First-principles data

Q: What does PBE+D3(BJ) give for rhombohedral AgCu7O4 in #166?
A: The hole eff. mass (directional harmonic avg.) is 0.610 m_e.

Q: What does rev-vdW-DF2 give for a two-dimensional structure of SnPtS2Se2 (uniaxial strain of +0.5% in the sheet plane, transverse to the shortest primitive vector)?
A: The hole eff. mass (directional harmonic avg.) is 0.422 m_e, the strain energy is 0.217 meV atom⁻¹ and the σ_2D (uniaxial, tensile positive) is 0.352 N/m.

Q: What does optB88-vdW give for Pb2ZrSnO6 in P4mm?
A: The hole eff. mass (directional harmonic avg.) is 1.157 m_e.

Task: estimate the mBJ result for trigonal ordered ZnSe0.5Te0.5 in #156.
Answer: hole eff. mass (directional harmonic avg.) 0.379 m_e

Q: What does DFT-PBEsol give for ScAl3O6 in R3 (remark: doubtful)?
A: The hole eff. mass (directional harmonic avg.) is 1.010 m_e.

Q: What does SCAN give for rhombohedral ordered ScGa0.5Al0.5O3 in #146 (remark: doubtful)?
A: The hole eff. mass (directional harmonic avg.) is 1.095 m_e.

Q: What does AM05 give for trigonal GaAl2AsSb2 in #156?
A: The hole eff. mass (directional harmonic avg.) is 0.127 m_e.

Task: estimate the WC result for trigonal B2NP in #156.
Answer: hole eff. mass (directional harmonic avg.) 0.329 m_e

Q: What does RPBE give for monoclinic ordered Si0.5Ge2.5N4 in #6 (+1.6% (001) biaxial strain, out-of-plane dimension fixed) (remark: doubtful)?
A: The hole eff. mass (directional harmonic avg.) is 1.655 m_e.

Q: What does LDA (VWN) give for rock-salt lead(II) selenide (remark: doubtful: the gap is so narrow that the bands may be inverted)?
A: The hole eff. mass (directional harmonic avg.) is 0.110 m_e.
Experiment gives PbSe (Fm-3m) a hole mass of 0.34 m_e (halite).

Task: estimate the GFN1-xTB (tight binding) result for rhombohedral ordered Ge0.125Si0.875 in #160 (+2% (0001) biaxial strain, out-of-plane dimension fixed).
Answer: hole eff. mass (directional harmonic avg.) 0.301 m_e, strain energy 10.45 meV atom⁻¹ and mean biaxial stress (tension positive) 3.499 GPa

Task: estimate the DFT-PBE result for rhombohedral Mg2HfGeO6 in #146 (remark: doubtful).
Answer: hole eff. mass (directional harmonic avg.) 1.698 m_e

Task: estimate the DFT-r2SCAN result for trigonal carborundum (SiC) in #156 (-3% equibiaxial strain in (10-10)).
Answer: hole eff. mass (directional harmonic avg.) 0.542 m_e
As measured, unstrained SiC (6H, P63mc) has a hole mass of 1 m_e.

Q: What does DFT-PBEsol give for tetragonal NaLaZr2O6 in #123 (remark: doubtful)?
A: The hole eff. mass (directional harmonic avg.) is 1.652 m_e.

Task: estimate the DFT (LDA) result for Al3P2As in P3m1.
Answer: hole eff. mass (directional harmonic avg.) 0.309 m_e, G_H 47.06 GPa, Young's modulus (Voigt–Reuss–Hill average) 118.9 GPa, elastic stiffness c11 155.6 GPa and elastic stiffness c12 52.59 GPa

Q: What does GFN1-xTB (tight binding) give for α-trisilicon tetranitride in #159 (+3% equibiaxial strain in (0001)) (remark: doubtful)?
A: The hole eff. mass (directional harmonic avg.) is 2.592 m_e.

Task: estimate the optB88-vdW result for monoclinic Sc3Al2BN6 in #8.
Answer: hole eff. mass (directional harmonic avg.) 1.291 m_e

Task: estimate the r2SCAN+rVV10 result for YLuSi2O7 in C2/m (-1% biaxial strain in the (100) plane).
Answer: hole eff. mass (directional harmonic avg.) 2.776 m_e

Task: estimate the DFT-PBEsol result for cubic caesium magnesium fluoride (CsMgF3) in #221 (at the lattice parameters of RbMgF3) (remark: doubtful).
Answer: hole eff. mass (directional harmonic avg.) 1.074 m_e

Q: What does PW91 give for trigonal lithium hexafluorostannate (Li2SnF6) in #162 (uniaxial [11-20] strain of +1%) (remark: doubtful)?
A: The hole eff. mass (directional harmonic avg.) is 2.574 m_e.

Q: What does DFT-PBEsol give for monoclinic TaVS5 in #11?
A: The hole eff. mass (directional harmonic avg.) is 1.108 m_e.

Task: estimate the DFT-PBEsol result for rhombohedral PbMgS2 in #166.
Answer: hole eff. mass (directional harmonic avg.) 0.321 m_e

Q: What does DFT (LDA) give for orthorhombic ordered Ge0.5Si0.5O2 in #69 (remark: doubtful)?
A: The hole eff. mass (directional harmonic avg.) is 1.702 m_e.

Task: estimate the DFT (LDA) result for monoclinic ordered Mg0.5Zn0.5Br2 in #10.
Answer: hole eff. mass (directional harmonic avg.) 1.093 m_e